Hf<sub>2</sub>MnFe<sub>3</sub> [R-3m, No. 166]; BEEF-vdW; net magnetization: 0.94 μB/atom
TiRh<sub>2</sub>Al<sub>3</sub>, thin film exposing the (110) face, thickness ≈ 8 Å, indices referred to the ordered cell, Co substituted for the outermost Al; PBEsol; net magnetization: 0.19 μB/atom
VInO<sub>3</sub> [R3c, No. 161]; LDA; net magnetization: 0.40 μB/atom
Mn<sub>5</sub>Ge, thin film exposing the (100) face, thickness ≈ 7 Å; LDA (remark: doubtful); net magnetization: 0.67 μB/atom